| compound | symmetry | system | functional | result |
|---|---|---|---|---|
| triclinic V2Ca2O7 | P-1 | F_i | r²SCAN | F–host binding energy for a single guest atom 0.76 eV; relaxation volume Ω_rel of an interstitial fluorine atom -1.2 Å³; change in total cell magnetisation on addition of one fluorine atom 1 μB |
| tetragonal Bi2AuLa | P4/nmm | - | r²SCAN | B_0 63 GPa |
| trigonal Hf2YN3 | P-3m1 | - | r2SCAN+rVV10 | E_f -2.03 eV per atom |
| pyrochlore Sn2Lu2O7 | - | - | r²SCAN | high-frequency dielectric constant ε_∞ (r2SCAN) 4.06 |